intermetallic EuDyPd₂In₄ (Amm2) | r²SCAN | local magnetic moment on Eu excluding the Dy 4f moments: 6.78 μB | site moments without the 4f moments of Dy (Dy): 0.03 μB
K₄Ce₃DyS₈ (potassium cerium dysprosium sulfide) (R-3m) | r2SCAN+rVV10 | local magnetic moment on Ce excluding the Dy 4f moments: 0.99 μB